Calculations on the face-centered cubic Pd(110)/orthorhombic BaSiN2(010) interface with r2SCAN+rVV10 yield a shortest distance across the interface of 2.24 angstrom and an interfacial dipole shift of 3.62 eV.
With r2SCAN+rVV10, we obtain for the NaCl-type NdSb(100)/orthorhombic Ca2SnO4(101) interface a shortest distance across the interface of 2.27 angstrom and an interfacial dipole shift of 1.36 eV.
Calculations on Fm-3m Pt(111) on P42/mmc PtS(101) with r2SCAN+rVV10 yield a shortest distance across the interface of 2.23 angstrom and an interfacial dipole shift of 0.624 eV.
Calculations on the α-Ta(111)/rhombohedral AlF3(0001) interface, fit 4 with r2SCAN+rVV10 yield a shortest distance across the interface of 2.07 angstrom and an interfacial dipole shift of -3.00 eV.